First-principles data

| crystal | space group | system | method | result |
|---|---|---|---|---|
| ordered SnS0.2Se0.8 | #12 | at 1.5 gigapascals | DFT-PBEsol | longest S bond length in the first coordination shell 2.878 Å; (V − V0)/V0 -2.477 % |
| Ga2SeS | Cm | -3% uniaxial strain along [100] | HSE06+D3 | longest S bond length in the first coordination shell 2.368 Å; average transverse strain 2.380 % |
| Ag4In4Se5S3 | P1 | -2% biaxial strain in the (001) plane | hybrid DFT (HSE06) | longest S bond length in the first coordination shell 2.597 Å; perpendicular strain ε⊥ along the (001) normal 2.317 % |
| ordered MoReS0.5Se3.5 | #8 | under uniaxial strain of -1.6% in the [001] direction | r2SCAN+D3(BJ) | longest S bond length in the first coordination shell 2.399 Å; average transverse strain 0.424 % |
| Ba2S3Zn | #62 | +0.8% biaxial strain parallel to (001) | hybrid DFT (HSE06) | longest S bond length in the first coordination shell 2.467 Å; perpendicular strain ε⊥ along the (001) normal -0.589 % |
| Ag2Ba2InS2Se4Y | #12 | under uniaxial strain of -0.75% in the [100] direction | hybrid DFT (HSE06) | longest S bond length in the first coordination shell 3.132 Å; average transverse strain 0.172 % |
| ordered PbCdS0.5Se1.5 | #8 | at 4.5 gigapascals | hybrid DFT (HSE06) | longest S bond length in the first coordination shell 2.943 Å; (V − V0)/V0 -6.160 % |
| Hf3SSe3Te2 | Cm | -2.25% uniaxial strain along [010] | r2SCAN+rVV10 | longest S bond length in the first coordination shell 2.550 Å; average transverse strain 0.407 % |